[a hydrogen-like model (on r2SCAN's band mass)] ZnIn4P4S (R3m), interstitial Al (remark: a hydrogen-like estimate): donor level below the CBM (HSE06) = 0.01 eV
[the study of a defect in HSE06 (with r2SCAN's lattice and size correction)] ferroelectric orthorhombic ZrO2, As_Zr defect: donor level below the CBM (HSE06) = 2.98 eV, defect acceptor ionization energy EA − EV calculated with HSE06 = 2.53 eV, HSE06 trap depth of the deepest defect level, relative to the nearest band edge = 2.53 eV